compound	symmetry	case	theory	nearest-neighbor distance averaged over all atoms [Å]	film thickness measured between the outermost atomic centers [Å]	shortest interatomic contact [Å]
(110)-oriented TiIn surface	Pmma, no. 51	film thickness 10.2 Å	r²SCAN	2.842	9.112	2.786